Calculated properties

* tetragonal CdZnO2 (P4mm, tetragonal), on the lattice of SnZnO2: DFT-r2SCAN N(E) within ~0.2 eV of EF 0.177 states/eV per atom, average vF 4.883 10⁵ m/s
* hexagonal AgCuAl2 (P-6m2, hexagonal): DFT-PBE N(E) within ~0.2 eV of EF 0.268 states/eV per atom, average vF 8.690 10⁵ m/s, direction-averaged ωp 6.561 eV, intraband plasma energy for polarisation parallel to the basal plane 6.545 eV, unscreened plasma frequency along c 6.593 eV, orientationally averaged ρλ figure of merit 12.36 10⁻¹⁶ Ω m²
* NbWSe4, two-dimensional crystal, +1.5% biaxial strain in its plane: DFT-PBEsol N(E) within ~0.2 eV of EF 0.542 states/eV per atom, strain energy 5.045 meV/atom, average in-plane stress (tensile positive) 1.832 N/m
* heazlewoodite (Ni3S2): DFT-PBEsol N(E) within ~0.2 eV of EF 0.385 states/eV per atom